Computed values

DFT (PBE) gives Zr₃Nb₆Ga (space group P4mm) a density of 7.74 g/cm³, an energy above competing phases of 56 meV/atom, a cohesive energy of 6.40 eV/atom and a states at Fermi level of 1.50 per eV per atom. r2SCAN+U+rVV10 gives MnSeO₄ (space group Cmcm) a density of 4.23 g/cm³ and an energy above competing phases of 71 meV/atom. In experiments on it, the density is 4.175 g/cm³ (α, NiSO4 type, X-ray density). DFT (PBE) predicts that Ta₅PtB₂ (space group I4/mcm) has a density of 15.79 g/cm³, an energy above competing phases of 100 meV/atom, a cohesive energy of 7.86 eV/atom and a states at Fermi level of 0.58 per eV per atom. r2SCAN meta-GGA predicts that Y₂RuPd₃Si₄ (space group P4̄m2) has a density of 7.06 g/cm³, an energy above competing phases of 5 meV/atom, a cohesive energy of 5.52 eV/atom and a states at Fermi level of 0.37 per eV per atom.